Formula  System  Functional  Remark  ¹⁷O quadrupole coupling C_Q (eQV_zz/h) [MHz]  EFG asymmetry parameter η
amorphous-phase InGaZnO4  O atom (bonded to 2 In, 1 Ga and 1 Zn; 3.86 Å from the defect) at an O vacancy holding two H (charge +2; as one H on metal and a hydroxyl; the missing O was bonded to 2 In, 1 Ga and 1 Zn; nearest metals In at 2.0 Å, Zn at 2.1 Å, Ga at 2.3 Å, In at 2.8 Å and Zn at 3.2 Å)  r2SCAN  such values missed their lab check; a learned potential made the glass  -2.47  0.50